Computed values

At the r2SCAN meta-GGA level, Hf6Si2BC in C2/m shows a mean Hf-site bond distance (CN = 2) of 2.307 Å.